Simulation summary

At the r²SCAN level, an O atom (bonded to 1 In and 3 Zn; 2.91 Å from the defect) at an O vacancy holding one H (charge -1; as H on metal; the missing O was bonded to 1 In and 3 Zn; nearest metals Zn at 1.6 Å, Zn at 1.9 Å, In at 2.1 Å, Zn at 2.5 Å and Zn at 3.1 Å) in amorphous In-Zn oxide (In:Zn = 1:5) (remark: not checked against measurements; a learned potential made the glass; it may ionize in a larger cell; metals trap two of the electrons, and in HSE06 such forms are almost never as stable as charge +1; without the cell's charged background, about 0.2 eV higher per unit of positive charge; with the core hole its sign may differ) shows an initial-state O 1s binding-energy shift (relative to its element's mean in the defect-free film) of -0.28 eV and an initial-state O 1s binding-energy shift (relative to the same atom without the defect) of -0.17 eV.